1. PaCoON in P4/mmm, No. 123: DFT (r2SCAN) volume 12.8 Å^3/atom
2. Pd3Bi2 in Ibam: DFT (r2SCAN) volume 20.6 Å^3/atom